{"formula": "Sn₂SiGeO₈", "sg": "No. 71", "xc": "MACE-MPA-0 (machine-learned potential)", "bulk modulus B [GPa]": 204}
{"formula": "niccolite (nickel arsenide)", "case": "point defect As_Ni×, 32-atom supercell, Ni-rich conditions", "xc": "LDA", "remark": "doubtful: it includes the strain energy of another functional's geometry", "formation energy E_f [eV]": 2.48}